Simulation summary

rhombohedral Os2Fr3O8 [#166] was studied in r²SCAN, where its states at the Fermi level per eV per atom of its element (Os 5d) equals 1.78 and its states at the Fermi level per eV per atom of its element (O 2p) equals 0.58.
Within r2SCAN+rVV10, tetragonal BaSiAs2 [#122] is found to have an energy above hull of 23 meV/atom, a cohesive energy of 4.09 eV/atom and a density of 4.90 g/cm³.
ErTmF6 [Fm-3m] was studied in r²SCAN, where its volume equals 19.5 Å³ per atom.
triclinic Co5Fe2 [#2] was studied in r²SCAN, where its nearest neighbours (Co–Co) equals 2.43 Å and its nearest neighbours (Fe–Co) equals 2.43 Å.
monoclinic PtMg3La [#11] was studied in r²SCAN, where its formation energy equals -0.55 eV per atom.
tetragonal ordered Ni3Ge0.25Si0.75 [#123] was studied in r²SCAN, where its plasma frequency equals 1.90 eV, its rms Fermi velocity equals 1.60 ×10⁵ m/s, its resistivity times mean free path equals 25.3 ×10⁻¹⁶ Ω m², its lowest plasma frequency equals 1.81 eV, its highest plasma frequency equals 1.94 eV and its resistivity times mean free path along best axis equals 23.8 ×10⁻¹⁶ Ω m².
tetragonal Au6ScSi2 [#123] was studied in r²SCAN, where its reflectance (450 nm) equals 54 %, its reflectance (550 nm) equals 53 %, its reflectance (633 nm) equals 57 % and its reflectance (650 nm) equals 57 %.
Rb2CeCu3Te5 [C2/m] was studied in r2SCAN+rVV10, where its mean Bader basin volume (Rb) equals 27.9 Å³, its mean Bader basin volume (Ce) equals 21.7 Å³, its mean Bader basin volume (Cu) equals 15.2 Å³ and its mean Bader basin volume (Te) equals 41.1 Å³.
Rb2UOs3O12 [C2] was studied in r²SCAN, where its nearest neighbours (Os–O) equals 1.87 Å, its nearest neighbours (U–O) equals 2.07 Å and its nearest neighbours (Rb–O) equals 3.07 Å.
Within r²SCAN, tetragonal SnVRh2 [#139] is found to have an elastic constant (C11) of 261 GPa, an elastic constant (C12) of 122 GPa, an elastic constant (C13) of 177 GPa, an elastic constant (C33) of 277 GPa, an elastic constant (C44) of 106 GPa and an elastic constant (C66) of 137 GPa.
ScCr2B6 [P6/mmm] was studied in r2SCAN + SOC, where its magnetic anisotropy constant equals -0.39 MJ/m³, its magnetic anisotropy energy equals -0.093 meV per magnetic atom and its spin magnetisation equals 0.52 T.
orthorhombic AlZn4Mg [#71] was studied in r²SCAN, where its mean Bader basin volume (Mg) equals 6.2 Å³, its mean Bader basin volume (Zn) equals 19.0 Å³ and its mean Bader basin volume (Al) equals 14.3 Å³.
orthorhombic AuAg14Mg [#38] was studied in r²SCAN, where its states at the Fermi level per eV per atom of its element (Ag 4d) equals 0.037 and its states at the Fermi level per eV per atom of its element (Au 5d) equals 0.065.
Mn5Nb(PO4)6 [P1] was studied in r2SCAN+U, where its mean Bader basin volume (Mn) equals 9.5 Å³, its mean Bader basin volume (Nb) equals 8.9 Å³, its mean Bader basin volume (P) equals 2.8 Å³ and its mean Bader basin volume (O) equals 15.5 Å³.
Within r²SCAN, rhombohedral CuNaF2 [#166] is found to have a field gradient Vzz (Na) of -0.039 ×10²¹ V/m², a field gradient's asymmetry (Na) of 0.00, a quadrupole coupling size (Na) of 0.098 MHz, a highest NQR line (Na) of 0.049 MHz, a field gradient Vzz (Cu) of -5.28 ×10²¹ V/m² and a field gradient's asymmetry (Cu) of 0.00.
Within r²SCAN, orthorhombic Ru2MgCa2 [#71] is found to have an absorption of a small sphere in water (400 to 700 nm) of 12 μm²/μm³ and an absorption of a small sphere in water (700 to 1350 nm) of 3.9 μm²/μm³.